## elemental silicon-I, Te on a lattice site, net charge +2 per defect, number density 1 x 10^20/cm^3, scattering by free charge carriers excluded
HSE06 (partly with r²SCAN force constants) + T-matrix and Boltzmann transport results
remark: the same calculation in r2SCAN missed its lab check on dopants that give free carriers
average defect scattering rate of 1 THz phonons from the force-constant difference alone: 0.015 ns⁻¹
average defect scattering rate of 1.5 THz phonons from the force-constant difference alone: 0.090 ns⁻¹
average defect scattering rate of 2 THz phonons from the force-constant difference alone: 0.35 ns⁻¹
average defect scattering rate of 3 THz phonons from the force-constant difference alone: 3.8 ns⁻¹
average defect scattering rate of 4 THz phonons from the force-constant difference alone: 36 ns⁻¹
average defect scattering rate of 6 THz phonons from the force-constant difference alone: 21 ns⁻¹

## 4H-carborundum in P6₃mc, hexagonal, N at the C position, 4H, hex. C site, net charge +1, 1E+20 defects/cc, excl. free-carrier scattering
HSE06 (partly with r²SCAN force constants) + T-matrix and Boltzmann transport results
remark: the same calculation in r2SCAN missed its lab check on dopants that give free carriers; the defect's scattering is probably a little low
average defect scattering rate of 2 THz phonons from the force-constant difference alone: 0.0022 ns⁻¹
average defect scattering rate of 3 THz phonons from the force-constant difference alone: 0.013 ns⁻¹
average defect scattering rate of 4 THz phonons from the force-constant difference alone: 0.047 ns⁻¹
average defect scattering rate of 6 THz phonons from the force-constant difference alone: 0.31 ns⁻¹
average defect scattering rate of 8 THz phonons from the force-constant difference alone: 1.6 ns⁻¹
average defect scattering rate of 12 THz phonons from the force-constant difference alone: 9.2 ns⁻¹

## wurtzite zinc monoxide in P6₃mc, hexagonal, Be at the Zn position, uncharged defects, concentration 1×10^20 cm^-3
r²SCAN + T-matrix and Boltzmann transport results
remark: this method missed its lab check
average defect scattering rate of 1.5 THz phonons from the force-constant difference alone: 1.5 ns⁻¹
average defect scattering rate of 2 THz phonons from the force-constant difference alone: 3.7 ns⁻¹
average defect scattering rate of 3 THz phonons from the force-constant difference alone: 26 ns⁻¹
average defect scattering rate of 4 THz phonons from the force-constant difference alone: 40 ns⁻¹

## beta-gallium sesquioxide, N at the O position, three-coordinate oxygen site (two Ga_tet neighbors), defect charge -1, electron–phonon scattering not included, 1 × 10²⁰ defects per cm³
HSE06 (partly with r²SCAN force constants) + T-matrix and Boltzmann transport results
remark: the same calculation in r2SCAN missed its lab check on dopants that give free carriers; the defect's scattering is probably a little low; the longest shear waves are probably too slow
average defect scattering rate of 1 THz phonons from the force-constant difference alone: 0.049 ns⁻¹

## cubic diamond (carbon), B interstitial defect, net charge +1 per defect, number density 1 x 10^20/cm^3, scattering by free charge carriers excluded
r²SCAN + T-matrix and Boltzmann transport results
remark: this method missed its lab check on dopants that give free carriers
average defect scattering rate of 4 THz phonons from the force-constant difference alone: 3.4 ns⁻¹
average defect scattering rate of 6 THz phonons from the force-constant difference alone: 29 ns⁻¹
average defect scattering rate of 8 THz phonons from the force-constant difference alone: 160 ns⁻¹
average defect scattering rate of 12 THz phonons from the force-constant difference alone: 250 ns⁻¹
average defect scattering rate of 16 THz phonons from the force-constant difference alone: 130 ns⁻¹
average defect scattering rate of 24 THz phonons from the force-constant difference alone: 110 ns⁻¹

## wurtzite GaN in P63mc, Cr on Ga's site, charge +1, 2 unpaired electrons, no free-carrier scattering, 1e20 defects/cm³
r²SCAN + T-matrix and Boltzmann transport results
remark: this method missed its lab check on dopants that give free carriers; the defect's scattering is probably a little low; leaves out scattering by the defect's spin or reorientation; the change in the bonds probably reaches beyond the atoms calculated
average defect scattering rate of 1 THz phonons from the force-constant difference alone: 0.0072 ns⁻¹
average defect scattering rate of 1.5 THz phonons from the force-constant difference alone: 0.040 ns⁻¹
average defect scattering rate of 2 THz phonons from the force-constant difference alone: 0.14 ns⁻¹
average defect scattering rate of 3 THz phonons from the force-constant difference alone: 0.78 ns⁻¹
average defect scattering rate of 4 THz phonons from the force-constant difference alone: 3.3 ns⁻¹
average defect scattering rate of 6 THz phonons from the force-constant difference alone: 14 ns⁻¹

## wurtzite beryllium monoxide, Ge at the Be position, net charge +2 per defect, number density 1 x 10^20/cm^3, scattering by free charge carriers excluded
PBEsol (partly with r²SCAN force constants) + T-matrix and Boltzmann transport results
remark: the same calculation in r2SCAN missed its lab check on dopants that give free carriers; the defect's scattering is probably a little low
average defect scattering rate of 3 THz phonons from the force-constant difference alone: 0.37 ns⁻¹
average defect scattering rate of 4 THz phonons from the force-constant difference alone: 1.3 ns⁻¹
average defect scattering rate of 6 THz phonons from the force-constant difference alone: 8.5 ns⁻¹
average defect scattering rate of 8 THz phonons from the force-constant difference alone: 45 ns⁻¹
average defect scattering rate of 12 THz phonons from the force-constant difference alone: 62 ns⁻¹
average defect scattering rate of 16 THz phonons from the force-constant difference alone: 120 ns⁻¹

## bixbyite diindium trioxide, Au at the In position, S₆ site of the In sublattice, net charge +2, 1x10^20 defects per cm^3, ignoring scattering by free electrons and holes
HSE06 (partly with r²SCAN force constants) + T-matrix and Boltzmann transport results
remark: the same calculation in r2SCAN missed its lab check on dopants that give free carriers; the defect's scattering is probably a little low
average defect scattering rate of 0.5 THz phonons from the force-constant difference alone: 0.030 ns⁻¹
average defect scattering rate of 1 THz phonons from the force-constant difference alone: 0.41 ns⁻¹
average defect scattering rate of 1.5 THz phonons from the force-constant difference alone: 1.9 ns⁻¹
average defect scattering rate of 2 THz phonons from the force-constant difference alone: 5.7 ns⁻¹
average defect scattering rate of 3 THz phonons from the force-constant difference alone: 28 ns⁻¹
average defect scattering rate of 4 THz phonons from the force-constant difference alone: 54 ns⁻¹

## zinc-blende gallium monoarsenide, Li at the Ga position, net charge -2 per defect, number density 1 x 10^20/cm^3, scattering by free charge carriers excluded
PBEsol (partly with r²SCAN force constants) + T-matrix and Boltzmann transport results
remark: the same calculation in r2SCAN missed its lab check on dopants that give free carriers; the defect's scattering is probably a little low; the change in the bonds probably reaches beyond the atoms calculated; from a small supercell, whose images affect the defect strongly
average defect scattering rate of 0.5 THz phonons from the force-constant difference alone: 0.085 ns⁻¹
average defect scattering rate of 1 THz phonons from the force-constant difference alone: 2.3 ns⁻¹
average defect scattering rate of 1.5 THz phonons from the force-constant difference alone: 72 ns⁻¹
average defect scattering rate of 2 THz phonons from the force-constant difference alone: 68 ns⁻¹
average defect scattering rate of 3 THz phonons from the force-constant difference alone: 51 ns⁻¹
average defect scattering rate of 4 THz phonons from the force-constant difference alone: 63 ns⁻¹

## wurtzite aluminium nitride in P6₃mc, hexagonal, Sn at the Al position, net charge +1 per defect, number density 1 x 10^20/cm^3, scattering by free charge carriers excluded
r²SCAN + T-matrix and Boltzmann transport results
remark: this method missed its lab check on dopants that give free carriers; the defect's scattering is probably a little low
average defect scattering rate of 2 THz phonons from the force-constant difference alone: 0.056 ns⁻¹
average defect scattering rate of 3 THz phonons from the force-constant difference alone: 0.38 ns⁻¹
average defect scattering rate of 4 THz phonons from the force-constant difference alone: 1.5 ns⁻¹
average defect scattering rate of 6 THz phonons from the force-constant difference alone: 15 ns⁻¹
average defect scattering rate of 8 THz phonons from the force-constant difference alone: 51 ns⁻¹
average defect scattering rate of 12 THz phonons from the force-constant difference alone: 17 ns⁻¹

## zinc-blende indium monophosphide, W at the In position, charge state +1, 2 unpaired electrons, free-carrier scattering neglected, defect concentration 1 × 10²⁰ cm⁻³
r²SCAN + T-matrix and Boltzmann transport results
remark: this method missed its lab check on dopants that give free carriers; the defect's scattering is probably a little low; leaves out scattering by the defect's spin or reorientation
average defect scattering rate of 0.5 THz phonons from the force-constant difference alone: 0.0078 ns⁻¹
average defect scattering rate of 1 THz phonons from the force-constant difference alone: 0.34 ns⁻¹
average defect scattering rate of 1.5 THz phonons from the force-constant difference alone: 6.0 ns⁻¹
average defect scattering rate of 2 THz phonons from the force-constant difference alone: 30 ns⁻¹
average defect scattering rate of 3 THz phonons from the force-constant difference alone: 58 ns⁻¹

## cubic boron monoarsenide in F4̄3m, cubic, Sn at the B position, net charge +1 per defect, number density 1 x 10^20/cm^3, scattering by free charge carriers excluded
r²SCAN + T-matrix and Boltzmann transport results
remark: this method missed its lab check on dopants that give free carriers
average defect scattering rate of 1.5 THz phonons from the force-constant difference alone: 0.14 ns⁻¹
average defect scattering rate of 2 THz phonons from the force-constant difference alone: 0.49 ns⁻¹
average defect scattering rate of 3 THz phonons from the force-constant difference alone: 4.2 ns⁻¹
average defect scattering rate of 4 THz phonons from the force-constant difference alone: 59 ns⁻¹
average defect scattering rate of 6 THz phonons from the force-constant difference alone: 59 ns⁻¹
average defect scattering rate of 8 THz phonons from the force-constant difference alone: 33 ns⁻¹

## cubic boron monophosphide, La at the B position, neutral charge state, relaxed off-site La, defect density 1e20 cm^-3
HSE06 (partly with r²SCAN force constants) + T-matrix and Boltzmann transport results
remark: the same calculation in r2SCAN missed its lab check; from a small supercell, whose images affect the defect strongly; rough, as an atom is too loosely held to be harmonic; the force constants are rough
average defect scattering rate of 1.5 THz phonons from the force-constant difference alone: 1.1 ns⁻¹
average defect scattering rate of 2 THz phonons from the force-constant difference alone: 14 ns⁻¹
average defect scattering rate of 3 THz phonons from the force-constant difference alone: 100 ns⁻¹
average defect scattering rate of 4 THz phonons from the force-constant difference alone: 37 ns⁻¹
average defect scattering rate of 6 THz phonons from the force-constant difference alone: 120 ns⁻¹
average defect scattering rate of 8 THz phonons from the force-constant difference alone: 150 ns⁻¹

## IGZO in R3m, rhombohedral, Na at the In position, modeled as ordered, q = -2 defects at 1E20/cm³, no phonon scattering by electrons or holes
HSE06 (partly with r²SCAN force constants) + T-matrix and Boltzmann transport results
remark: the same calculation in r2SCAN missed its lab check on dopants that give free carriers; the defect's scattering is probably a little low; the change in the bonds probably reaches beyond the atoms calculated; the real, disordered material conducts heat much less well
average defect scattering rate of 0.5 THz phonons from the force-constant difference alone: 0.028 ns⁻¹
average defect scattering rate of 1 THz phonons from the force-constant difference alone: 0.41 ns⁻¹
average defect scattering rate of 1.5 THz phonons from the force-constant difference alone: 2.1 ns⁻¹
average defect scattering rate of 2 THz phonons from the force-constant difference alone: 54 ns⁻¹
average defect scattering rate of 3 THz phonons from the force-constant difference alone: 67 ns⁻¹
average defect scattering rate of 4 THz phonons from the force-constant difference alone: 77 ns⁻¹

## α-aluminum(III) oxide, P at the O position, net charge -1 per defect, number density 1 x 10^20/cm^3, scattering by free charge carriers excluded
r²SCAN + T-matrix and Boltzmann transport results
remark: this method missed its lab check on dopants that give free carriers; the defect's scattering is probably a little low
average defect scattering rate of 2 THz phonons from the force-constant difference alone: 1.3 ns⁻¹
average defect scattering rate of 3 THz phonons from the force-constant difference alone: 7.6 ns⁻¹
average defect scattering rate of 4 THz phonons from the force-constant difference alone: 33 ns⁻¹
average defect scattering rate of 6 THz phonons from the force-constant difference alone: 240 ns⁻¹
average defect scattering rate of 8 THz phonons from the force-constant difference alone: 210 ns⁻¹
average defect scattering rate of 12 THz phonons from the force-constant difference alone: 220 ns⁻¹